{"compound": "CaPtAl", "space_group": "Pnma", "system": "(100) surface plane, 7.1 Å thick film", "method": "WC", "remark": "doubtful: it includes the strain energy of another functional's geometry", "surface energy σ [J/m^2]": 1.46}
{"compound": "SrAgBiSe3", "space_group": "P21/m", "system": "(010) surface, 4.2 Å film", "method": "LDA", "remark": "doubtful: it includes the strain energy of another functional's geometry", "surface energy σ [J/m^2]": 0.50}